Simulation summary

We ran r2SCAN+rVV10 on tricarbonyl(trimethylenemethane)ruthenium adsorbed on a full inhibitor layer of hexafluoroacetylacetone (enol) (bound by Hhfac + NH2* → C5HO2F6* + NH3; 1.7 per nm²), less one molecule per cell, on amorphous Si3N4 with 4.3 NH2 and 4.3 NH per nm² (1.16 nm² cell) (remark: one patch of a glass that a learned potential made; the slab has a lower form) and found that its nearest-neighbor distance from the molecule's C to surface H is 2.46 angstrom, its elevation of the precursor's Ru above the highest non-hydrogen atom of the undisturbed layer is -0.1 angstrom and its adsorbate net charge from Bader analysis is 0.00 e.
We ran r2SCAN+rVV10 on bis(cyclopentadienyl)cobalt adsorbed on a-SiO2 with an OH site density of 4.1 sites/nm² (slab cell with a surface area of 1.45 nm²) (remark: one patch of a glass that a learned potential made; the slab has a lower form) and found that its nearest-neighbor distance from the molecule's C to surface H is 2.17 angstrom and its adsorbate net charge from Bader analysis is 0.06 e.